Nb3Co3Cu4 in P3m1 by r2SCAN meta-GGA -> magnetic moment 0.52 μB/atom
MnS2 in P63mc by LDA+SOC -> magnetic moment 0.89 μB/atom
VReFe4 in F-43m by BEEF-vdW -> magnetic moment 0.95 μB/atom
SrFeBi2O6 in R3 by PBEsol+U -> magnetic moment 0.40 μB/atom